| compound | symmetry | system | functional | result |
|---|---|---|---|---|
| PtPdSi2 | Pmc21, orthorhombic | (010) in-plane biaxial strain of +3.6% | PBE | lattice constant a 3.685 Å; b-axis lattice constant 5.878 Å; length of lattice vector c 5.827 Å; mass density 9.411 g/cm3; avg. NN distance rNN 2.457 Å; minimum first-shell coordination distance d_min of Pd 2.469 Å |
| K6HgTe4 | P63mc | - | PBE | mass density 3.414 g/cm3; avg. NN distance rNN 3.257 Å; lattice constant a 11.18 Å; length of lattice vector c 8.501 Å; average nearest-neighbor distance at the 4-coordinate Hg site 2.931 Å |